{"compound": "ZnAlON", "space_group": "Pmc21", "system": "F on O's site, in equilibrium with the phases into which the crystal would decompose", "method": "r²SCAN with HSE06 band edges", "defect formation enthalpy with the Fermi energy at midgap [eV]": 0.61}
{"compound": "Hf7ZrO16", "space_group": "#2", "system": "hafnium antisite on the zirconium site (Hf_Zr), in the growth environment that most promotes this defect", "method": "r²SCAN with HSE06 band edges", "remark": "further charges may be stable", "defect formation enthalpy with the Fermi energy at midgap [eV]": -0.01}
{"compound": "Tl2GeSe3", "space_group": "P-1", "system": "Mn on Ge's site, in the growth that favours it most", "method": "r²SCAN+rVV10 with HSE06 band edges", "defect formation enthalpy with the Fermi energy at midgap [eV]": 0.59}
{"compound": "titanite-type CaGe2O5", "space_group": "#15", "system": "antimony-for-germanium substitution (Sb_Ge), Wyck. 4a, frac. coords. 0 0 0, most defect-favoring growth limit", "method": "r²SCAN with HSE06 band edges", "defect formation enthalpy with the Fermi energy at midgap [eV]": -0.33}
{"compound": "RbZn4(BO3)3", "space_group": "#13", "system": "manganese-for-zinc substitution (Mn_Zn), Wyckoff site 4g, x = 0.21, y = 0.33, z = 0.56, growth conditions minimizing the defect's E_form", "method": "r²SCAN with HSE06 band edges", "defect formation enthalpy with the Fermi energy at midgap [eV]": 0.12}
{"compound": "Cd5OS4", "space_group": "#119", "system": "sulfur antisite on the oxygen site (S_O), in the growth environment that most promotes this defect", "method": "r²SCAN with HSE06 band edges", "remark": "Its formation energy is below zero at every Fermi level, so either the crystal takes up this defect in bulk, or a competing phase that would limit it isn't listed", "defect formation enthalpy with the Fermi energy at midgap [eV]": -0.25}
{"compound": "AgTaO3", "space_group": "R-3c", "system": "W on Ta's site, in equilibrium with the phases into which the crystal would decompose", "method": "r²SCAN with HSE06 band edges", "remark": "further charges may be stable", "defect formation enthalpy with the Fermi energy at midgap [eV]": 0.44}
{"compound": "anatase TiO2", "system": "potassium interstitial defect (K_i), in the growth environment that most promotes this defect", "method": "r²SCAN with HSE06 band edges", "defect formation enthalpy with the Fermi energy at midgap [eV]": 2.94}